## [VF5(H2O)]− in water, octahedral, doublet
B3LYP-D4/C-PCM with no outer waters results
shortest bonded V–F distance: 1.793 Å
maximum bond length r_max(V–F): 1.861 Å
V–O_w bond distance: 2.175 Å